Formula & Symmetry & Method & Result \\
\hline
orthorhombic Ta$_5$W & No. 65 & r2SCAN & absorptive part of the interband relative permittivity at 0.5 eV 90; absorptive part of the interband relative permittivity at 0.75 eV 39; absorptive part of the interband relative permittivity at 1 eV 18; absorptive part of the interband relative permittivity at 1.25 eV 11; absorptive part of the interband relative permittivity at 1.5 eV 8.9; absorptive part of the interband relative permittivity at 2 eV 11 \\
rhombohedral LaRhAs$_2$ & No. 166 & r2SCAN & absorptive part of the interband relative permittivity at 0.5 eV 35; absorptive part of the interband relative permittivity at 0.75 eV 38; absorptive part of the interband relative permittivity at 1 eV 31; absorptive part of the interband relative permittivity at 1.25 eV 27; absorptive part of the interband relative permittivity at 1.5 eV 26; absorptive part of the interband relative permittivity at 2 eV 19 \\
cubic MnNiCuGa & No. 216 & r2SCAN & absorptive part of the interband relative permittivity at 0.5 eV 20; absorptive part of the interband relative permittivity at 0.75 eV 8.8; absorptive part of the interband relative permittivity at 1 eV 9.0; absorptive part of the interband relative permittivity at 1.25 eV 9.6; absorptive part of the interband relative permittivity at 1.5 eV 14; absorptive part of the interband relative permittivity at 2 eV 10 \\
hexagonal PuAgCd & No. 187 & r2SCAN & absorptive part of the interband relative permittivity at 3 eV 14; absorptive part of the interband relative permittivity at 5 eV 4.7 \\